* Y2Pt9Sn (space group P4/mmm), 119Sn Mössbauer spectrum: r2SCAN Sn Mössbauer shift δ (w.r.t. CaSnO3 or SnO2) 1.46 mm/s, Sn quadrupole splitting 0.06 mm/s, principal EFG component Vzz at the Sn site -0.70 ×10²¹ V/m², quadrupole asymmetry parameter for tin 0.00
* La8CoSn2 (space group C2/m), 119Sn Mössbauer spectrum: r2SCAN Sn Mössbauer shift δ (w.r.t. CaSnO3 or SnO2) 1.81 mm/s, Sn quadrupole splitting 0.45 mm/s, principal EFG component Vzz at the Sn site -4.89 ×10²¹ V/m², quadrupole asymmetry parameter for tin 0.83
* Cs2SnP4O13 (space group P-1, #2), 119Sn Mössbauer spectroscopy: r2SCAN Sn Mössbauer shift δ (w.r.t. CaSnO3 or SnO2) -0.19 mm/s, Sn quadrupole splitting -0.42 mm/s, principal EFG component Vzz at the Sn site 4.99 ×10²¹ V/m², quadrupole asymmetry parameter for tin 0.39
* stannite-type Cu2MgSnSe4, 119Sn Mössbauer spectroscopy: r2SCAN Sn Mössbauer shift δ (w.r.t. CaSnO3 or SnO2) 1.87 mm/s, Sn quadrupole splitting -0.02 mm/s, principal EFG component Vzz at the Sn site 0.192 ×10²¹ V/m², quadrupole asymmetry parameter for tin 0.00
* Mg2SnGeP4 (space group I-4, #82), 119Sn Mössbauer spectroscopy: r2SCAN Sn Mössbauer shift δ (w.r.t. CaSnO3 or SnO2) 1.59 mm/s, Sn quadrupole splitting 0.02 mm/s, principal EFG component Vzz at the Sn site -0.21 ×10²¹ V/m², quadrupole asymmetry parameter for tin 0.00
* BaRhSn2Ge (space group I4mm, #107), 119Sn Mössbauer spectroscopy: r2SCAN Sn Mössbauer shift δ (w.r.t. CaSnO3 or SnO2) 2.13 mm/s, Sn quadrupole splitting -2.03 mm/s, principal EFG component Vzz at the Sn site 24.4 ×10²¹ V/m², quadrupole asymmetry parameter for tin 0.06
* SrLaPd4Sn2 (space group P-6m2, #187), 119Sn Mössbauer spectroscopy: r2SCAN Sn Mössbauer shift δ (w.r.t. CaSnO3 or SnO2) 1.63 mm/s, Sn quadrupole splitting -1.14 mm/s, principal EFG component Vzz at the Sn site 13.8 ×10²¹ V/m², quadrupole asymmetry parameter for tin 0.00
* ScMgInSn (space group Pmmm, #47), 119Sn Mössbauer spectroscopy: r2SCAN Sn Mössbauer shift δ (w.r.t. CaSnO3 or SnO2) 1.99 mm/s, Sn quadrupole splitting -1.40 mm/s, principal EFG component Vzz at the Sn site 15.4 ×10²¹ V/m², quadrupole asymmetry parameter for tin 0.79
* Ca2Ni4SnGe3 (space group P-4m2, #115), 119Sn Mössbauer spectroscopy: r2SCAN Sn Mössbauer shift δ (w.r.t. CaSnO3 or SnO2) 1.70 mm/s, Sn quadrupole splitting 1.38 mm/s, principal EFG component Vzz at the Sn site -16.6 ×10²¹ V/m², quadrupole asymmetry parameter for tin 0.00
* SnSb2Te4 (space group R-3m, #166), 119Sn Mössbauer spectroscopy: r²SCAN+rVV10 Sn Mössbauer shift δ (w.r.t. CaSnO3 or SnO2) 3.44 mm/s, Sn quadrupole splitting -0.02 mm/s, principal EFG component Vzz at the Sn site 0.27 ×10²¹ V/m², quadrupole asymmetry parameter for tin 0.00
* Nb12Ga3Sn (space group Pmmm, #47), 119Sn Mössbauer spectroscopy: r2SCAN Sn Mössbauer shift δ (w.r.t. CaSnO3 or SnO2) 1.42 mm/s, Sn quadrupole splitting -0.23 mm/s, principal EFG component Vzz at the Sn site 2.53 ×10²¹ V/m², quadrupole asymmetry parameter for tin 0.69
* Li2USnSe4 (space group P2/m), 119Sn Mössbauer spectrum: r2SCAN Sn Mössbauer shift δ (w.r.t. CaSnO3 or SnO2) 3.89 mm/s, Sn quadrupole splitting -0.09 mm/s, principal EFG component Vzz at the Sn site 1.05 ×10²¹ V/m², quadrupole asymmetry parameter for tin 0.36
* Tl2Cu2SnS4 (space group Ibam, #72), 119Sn Mössbauer spectroscopy: r2SCAN Sn Mössbauer shift δ (w.r.t. CaSnO3 or SnO2) 1.47 mm/s, Sn quadrupole splitting -0.38 mm/s, principal EFG component Vzz at the Sn site 4.56 ×10²¹ V/m², quadrupole asymmetry parameter for tin 0.14
* Cs2BaSn2Se4 (space group C2/m, #12), 119Sn Mössbauer spectroscopy: r²SCAN+rVV10 Sn Mössbauer shift δ (w.r.t. CaSnO3 or SnO2) 2.90 mm/s, Sn quadrupole splitting 1.03 mm/s, principal EFG component Vzz at the Sn site -12.3 ×10²¹ V/m², quadrupole asymmetry parameter for tin 0.15
* SrMg2Sn2O7 (space group I4/mmm, #139), 119Sn Mössbauer spectroscopy: r2SCAN Sn Mössbauer shift δ (w.r.t. CaSnO3 or SnO2) 0.00 mm/s, Sn quadrupole splitting 0.32 mm/s, principal EFG component Vzz at the Sn site -3.86 ×10²¹ V/m², quadrupole asymmetry parameter for tin 0.00
* ZnGaSn2 (space group P4/mmm, #123), 119Sn Mössbauer spectroscopy: r2SCAN Sn Mössbauer shift δ (w.r.t. CaSnO3 or SnO2) 2.75 mm/s, Sn quadrupole splitting 0.25 mm/s, principal EFG component Vzz at the Sn site -2.96 ×10²¹ V/m², quadrupole asymmetry parameter for tin 0.18